First-principles data

Q: What does rev-vdW-DF2 give for AlH3(N(CH3)3) adsorbed on Al-terminated θ-CuAl2(001) precovered with 1.1 hfac per nm² (1.83 nm² cell, hfac: hexafluoroacetylacetonate) (remark: this method missed its lab check on clean surfaces; the clean surface's cell may differ in width)?
A: The change in adsorbate binding energy from the clean surface (positive = weakened, negative = strengthened) is -0.19 eV.

Q: What does r2SCAN+rVV10//rev-vdW-DF2 give for Co(CH<sub>3</sub>N(CH<sub>3</sub>)CH<sub>2</sub>CHN(CH<sub>3</sub>)CH<sub>3</sub>)Cl<sub>2</sub> adsorbate on CoSi<sub>2</sub>(110) with mixed Co/Si termination (remark: the same calculation in rev-vdW-DF2 missed its lab check; some starts fell apart, so it may be short-lived)?
A: The E<sub>f</sub> [Co(s)/CH<sub>4</sub>(g)/NH<sub>3</sub>(g)/HCl(g)/H<sub>2</sub>(g) references] is 3.40 eV.

Task: estimate the HSE06 ΔSCF on r2SCAN geometries result for a Zn atom (with a share of the trapped electrons; neighbours O at 1.94, 1.99 and 2.17 Å; nearest metal Zn at 2.44 Å; 1.83 Å from the defect) at an O vacancy holding one H (charge -1; as H on metal; the missing O was bonded to 4 Zn; nearest metals Zn at 1.8 Å, Zn at 1.8 Å, Zn at 2.0 Å, Zn at 2.1 Å and Zn at 2.9 Å) in amorphous ternary oxide containing indium and zinc in a mole ratio of 1 to 2 (remark: not checked against measurements; a learned potential made the glass; it may ionize in a larger cell; metals trap two of the electrons, and in HSE06 such forms are almost never as stable as charge +1; without the cell's charged background, about 0.2 eV higher per unit of positive charge).
Answer: Zn 2p chemical shift in binding energy, referenced to the average of all Zn sites in the defect-free film 0.17 eV

Task: estimate the r2SCAN+rVV10 result for 5-layer MoSe<sub>2</sub> in the AbA–BcB–CaC–AbA–CaC stacking order (bottom to top) (sites lettered from the bottom, anions in capitals) (remark: not checked against measurements).
Answer: VB edge position at Γ relative to E<sub>vac</sub> on the upper side -5.219 eV, VBM weight on layer 1 from the bottom 1 %, VBM weight on layer 2 from the bottom 10 %, VBM weight on layer 3 from the bottom 35 %, VBM weight on layer 4 from the bottom 43 % and VBM weight on layer 5 from the bottom 10 %

Q: What does HSE06 on r2SCAN geometries give for an O atom (bonded to 2 Ga and 1 Zn; to 2 Ga and 2 Zn without the defect; 2.93 Å from the defect) at an O vacancy holding two H (charge 0; as two H on metals; the missing O was bonded to 1 In, 1 Ga and 1 Zn; nearest metals Zn at 2.1 Å, Ga at 2.2 Å, In at 2.6 Å, Ga at 2.8 Å and Zn at 3.1 Å) in amorphous indium gallium zinc oxide with an atomic ratio of In:Ga:Zn = 1:4:1 (remark: such values missed their lab check; a learned potential made the glass)?
A: The ¹⁷O NMR quadrupolar coupling parameter C_Q is 4.95 MHz.

Task: estimate the r²SCAN result for a Zn atom (with a share of the trapped electrons; neighbours O at 1.91 and 1.93 Å; nearest metal In at 2.61 Å; 1.48 Å from the defect) at an O vacancy with one H 3.6 Å away (charge -1; as H on metal; the missing O was bonded to 2 In and 1 Ga; the metals nearest to the vacant site are Zn at 1.5 Å, In at 1.9 Å, Zn at 2.1 Å, Zn at 2.6 Å and Ga at 3.0 Å) in amorphous InGaZnO4 (cooled at 270 K/ps) (remark: not checked against measurements; a learned potential made the glass; metals trap two of the electrons, and in HSE06 such forms are almost never as stable as charge +1; includes a lasting rearrangement of the glass; without the cell's charged background, about 0.2 eV higher per unit of positive charge; with the core hole its sign may differ).
Answer: initial-state contribution to the Zn 1s binding energy shift from the average over Zn atoms in the defect-free film 1.13 eV and Zn 1s binding energy shift in the initial-state approximation, relative to the same atom without the defect 1.07 eV

Q: What does HSE06 on r2SCAN geometries give for an O atom (bonded to 2 In and 1 Ga at 1.84 to 2.18 Å) in amorphous In-Ga oxide (In:Ga = 1:1) (defect-free, quenched sample 5) (remark: such values missed their lab check; a learned potential made the glass)?
A: The ¹⁷O NMR quadrupolar coupling parameter C_Q is 6.74 MHz.

Task: estimate the r²SCAN result for an O atom (bonded to 2 Ga and 2 Zn; to 1 Ga and 2 Zn without the defect; 2.82 Å from the defect) at interstitial H (charge -1; as H on metal; nearest metals Ga at 1.6 Å, Ga at 2.5 Å, Zn at 2.7 Å, Ga at 2.8 Å and Zn at 3.0 Å) in amorphous Ga-Zn oxide (Ga:Zn = 1:1) (remark: not checked against measurements; a learned potential made the glass; usually not the lowest form at this charge; includes a lasting rearrangement of the glass; without the cell's charged background, about 0.2 eV higher per unit of positive charge; with the core hole its sign may differ).
Answer: initial-state contribution to the O 1s binding energy shift from the average over O atoms in the defect-free film -0.59 eV and O 1s binding energy shift in the initial-state approximation, relative to the same atom without the defect -0.05 eV